Calculated properties

* Sr7Hf(BO3)6 [R-3], (31-42) surface, ending in 2 O over O and BO, from the bulk band edges: HSE06 E_vac − E_VBM 6.63 eV
* aluminum orthovanadate(110) surface [C222₁, No. 20], O-terminated, with AlVO₂ beneath, from the bulk band edges: HSE06 E_vac − E_VBM 9.55 eV
* ZnLa₂O₄(010) surface [C2/m, No. 12], ZnLa2O4-terminated, with ZnLa2O4 beneath, from the bulk band edges: HSE06 E_vac − E_VBM 5.20 eV
* V₂GaO₅(011̄) surface [P1̄, No. 2], Ga-terminated, with half a layer of O, O and V beneath, from the bulk band edges: HSE06 E_vac − E_VBM 5.11 eV
* Ba2P2TeO9 [P-1], (001) surface, ending in O over Ba, from the bulk band edges: r2SCAN E_vac − E_VBM 6.34 eV
* HfCrCuS₄(011) surface [Imma, No. 74], terminated by half a layer of Cr, with Cu beneath, from the bulk band edges: r2SCAN E_vac − E_VBM 4.86 eV
* Ba₃Sb₂O(100) surface [Pbam, No. 55], O-terminated, with Ba beneath, from the bulk band edges: r2SCAN+rVV10 E_vac − E_VBM 1.93 eV
* Sn2Nb2O7 [C2/m], (001) surface, ending in half a plane of Sn over O, from the bulk band edges: r2SCAN E_vac − E_VBM 4.84 eV